Calculations on the reaction Si-F + H2S → Si-SH + HF of one molecule with one Si-F bond in amorphous Si36F8O68 representing fluorosilicate glass (SiOF) with 7 at.% F (at one 1.58 Å bond picked as typical, with the attacked Si bonded to F at 1.58, O at 1.61, O at 1.61 and O at 1.61 Å, and the leaving F to 1 Si, in the product) with r2SCAN+rVV10 (remark: the glass is a bond-switching model) yield a distance between the attacked Si and the S of the molecule of 2.09 Å.